crystal; case; method; remark; result
gaseous PO2I; name: iododioxophosphorus; ωB97X-D3(BJ); -; zero point energy (ZPE) 0.252 eV
gas-phase reaction Ru(tmm)(CO)2 + Si(CH3)(OSiH3)3 → Ru(Si(OSiH3)3)(CH3)(tmm)(CO)2; "second reactant: a molecular model of a methyl; surface modeled: a low-k organosilicate; tmm: trimethylenemethane"; ωB97X-D3(BJ); -; "entropy of the singlet transition state relative to the separated reactants at 298 K and 1 bar -222.3 J/(mol K); zero-point energy of the singlet transition state relative to the separated reactants 6.6 kJ mol⁻¹"
SiBr2CH3 adsorbed on Si-terminated NbSi2(10-12); -; optB88-vdW//rev-vdW-DF2; "the same calculation in rev-vdW-DF2 missed its lab check; some starts fell apart, so it may be short-lived"; ΔEf [CH4(g)/SiH4(g)/HBr(g)/H2(g) reference] -2.44 eV
metathesis reaction NbCl5 + SiH2Cl2 → NbHCl4 + SiHCl3 in the gas phase; -; ωB97X-D3(BJ); -; "Nb–H internuclear separation for the new bond in the first-listed product 1.70 Å; Mayer bond order of the first product's new niobium–hydrogen bond 0.95; q_Hirshfeld(Nb) in product 1 0.70 e; d(Si–Cl) of the new bond in the second product 2.03 Å; Mayer bond order of the new Si-Cl bond in the second product 1.22; Hirshfeld atomic charge of Si in the second reaction product 0.35 e"
m-hafnium dioxide; Cr(Hf), charge -2, spin 2, about C1 symmetry, nucleus: O with 3 Hf at 2.05 to 2.13 Å, 3.31 Å from the atom with the most spin; HSE06; the sign means little, as η is near 1; "¹⁷O quadrupole coupling constant -0.75 MHz; EFG asymmetry parameter η 0.99"
bare Cu(111); "surface Cu atom (bonded to 9 Cu, and to Cl of the adsorbate; level with the adsorbate-free surface's top heavy atom; one of 9 alike) beside the adsorbed product of the step MoCl3* → MoCl2* + Cl* (earlier: MoCl5 dissociates at its bond to Cl, then the fragment gives Cl to the face), coverage 1.14 per nm²"; RPBE ΔSCF on r2SCAN+rVV10 geometries; "its lab check passed, but had no case like this; the product may have lower forms"; "EB(Cu 2p3/2) (EF = 0, calibrated to one experimental line) 932.64 eV; Cu 2p3/2 core-level shift with respect to the substrate line -0.17 eV"
wurtzite AlN with Ca on 4.17% of the cation sites and Si on 4.17% of the cation sites; stress-free, one quasi-random Al44Ca2Si2N48 cell; r2SCAN; not checked against measurements; "a 3.126 Å; c-axis lattice constant 5.006 Å"
dissociative attachment process e + NiH2 → H + NiH⁻ in the gas phase; -; r2SCAN-D4//ωB97X-D3(BJ); "not checked against measurements; a ground state's spin is unsure"; thermochemical reaction threshold ΔE(0 K) 1.61 eV